Calculated properties

crystal	space group	system	theory	remark	result
copper manganese bromide CuMnBr6	C2/m, No. 12	neutral bromine self-interstitial (Br_i), supercell size: 24 atoms, reference: pure elements	GAM	doubtful: it includes the strain energy of another functional's geometry	defect formation energy 1.1 eV
strontium yttrium tantalate (Sr2YTaO6)	P21/c, No. 14	tantalum-site ruthenium (Ru_Ta), 1/4 substitution	r²SCAN	-	lattice constant a 5.797 Å; lattice constant b 5.865 Å; lattice constant c 10.05 Å; mean distance from the doped site to its 6 nearest neighbours 1.965 Å; change in volume per atom -0.728 %
(010) FeGeOS surface	P212121, No. 19	d_slab = 7.2 Å	HISS	-	net moment 0.8 μB/atom
rubidium cadmium tin chloride Rb2CdSnCl6	R-3, No. 148	(10-10)-oriented surface, d_slab = 4.4 Å	HSE	-	surface energy 0.1 J/m2
(101) intermetallic Nb5WMo4 surface	P4/mmm, No. 123	d_slab = 12.5 Å	GGA-PBEsol	doubtful	density of states within about 0.2 eV of the Fermi level 0.908 states/eV per atom
Zr4Ag3	I4/mmm	(100) surface, 5.0 Å film	PET-MAD-S 1.6 (machine-learned potential)	-	surface energy 1.8 J/m2
intermetallic Mg3HfNi4	P4/mmm, No. 123	-	HISS	-	density of states within about 0.2 eV of the Fermi level 0.483 states/eV per atom
TaWSe2Te2	P3m1, No. 156	-	r2SCAN+rVV10	-	lattice constant a 3.492 Å; lattice constant c 27.20 Å
SrCuGa2Al	I-4m2	-	GGA-PBEsol	-	calculated band gap 0.0 eV
Ba4Sr4Ca5	I4/m	(101) surface, 5.5 Å film	r²SCAN	-	mean distance to the nearest neighbour 3.956 Å; distance between the film's outermost nuclei 4.912 Å; shortest distance between two atoms 3.857 Å
Li2MgZnN2	R3m	neutral Li vacancy (site 1 of 2), 24-atom cell, from the pure elements	GGA-PBEsol	-	defect formation energy 1.9 eV
(110) intermetallic YZrCo2 surface	P4/mmm, No. 123	d_slab = 4.5 Å	GGA-PBEsol	-	largest spin moment on one atom 0.000 μB
Al2Ga2TeSeS2	Cm, No. 8	-	PBE0	doubtful: it includes the strain energy of another functional's geometry	energy of mixing from Ga4TeSeS2 and Al4TeSeS2 in the Cm structure -11.48 meV/atom
hafnium titanium indium carbide Hf2Ti4In2C	I4/mmm, No. 139	(101)-oriented surface, d_slab = 19.6 Å	GGA-PBEsol	doubtful: the cells may differ in a second way, such as a distortion that only some of them made, so their differences needn't come from the stated change	surface energy 1.8 J/m2
(100) Ag2HgGeSe4 surface	I-42m, No. 121	d_slab = 8.8 Å	optPBE-vdW	-	ionization energy 5.8 eV
cesium tin mercury bromide Cs2SnHgBr6	R-3, No. 148	neutral cesium vacancy defect (Vac_Cs), supercell size: 30 atoms, reference: pure elements	MACE-MPA-0 (machine-learned potential)	-	defect formation energy 3.6 eV